Simulation summary

1. In3Mg19Sn2 (P1, No. 1), dopants close together: LDA electronic density of states near the Fermi level (within about 0.4 eV) 0.426 states/eV per atom
2. Cu2InRh (I-4m2, No. 119): vdW-DF3-opt1 electronic density of states near the Fermi level (within about 0.4 eV) 0.382 states/eV per atom
3. AgCu4Ni8Sn3 (Pmmm, No. 47): LDA electronic density of states near the Fermi level (within about 0.4 eV) 0.491 states/eV per atom
4. Sc3Y2 (I4/mmm, No. 139), Hf substituting for Sc (Hf_Sc) (next to 8 Sc and 4 Y), site fraction 1/15: PBEsol electronic density of states near the Fermi level (within about 0.4 eV) 1.682 states/eV per atom
5. La2PTe (R3m, No. 160), neutral Te on the P site (Te_P), cell size N_atoms = 28: r2SCAN electronic density of states near the Fermi level (within about 0.4 eV) 0.491 states/eV per atom
6. Ga3NiSc3Si2 (P31m, No. 157), neutral Ga vacancy defect (Vac_Ga), cell size N_atoms = 27: LDA electronic density of states near the Fermi level (within about 0.4 eV) 0.440 states/eV per atom
7. Y3Ag2Al (P4/mmm), Pb substituting for Ag, 1 in 8: r²SCAN-L electronic density of states near the Fermi level (within about 0.4 eV) 0.729 states/eV per atom
8. CSi7 (Pm, No. 6), P substituting for Si (P_Si) (site 5 of 7), x_P = 1.79%: r2SCAN electronic density of states near the Fermi level (within about 0.4 eV) 0.104 states/eV per atom
9. Bi2PdZr6 (P31m, No. 157): r2SCAN electronic density of states near the Fermi level (within about 0.4 eV) 0.691 states/eV per atom
10. Mo2NbTaW4 (P-4m2, No. 115): rev-vdW-DF2 electronic density of states near the Fermi level (within about 0.4 eV) 0.445 states/eV per atom
11. CHfNNb (P3m1, No. 156), neutral Hf vacancy defect (Vac_Hf) (next to 6 N), cell size N_atoms = 32: r2SCAN electronic density of states near the Fermi level (within about 0.4 eV) 0.308 states/eV per atom
12. Sb3Sc10Sn3 (P-62m, No. 189), neutral Sb vacancy defect (Vac_Sb), cell size N_atoms = 32: r²SCAN+SOC electronic density of states near the Fermi level (within about 0.4 eV) 0.865 states/eV per atom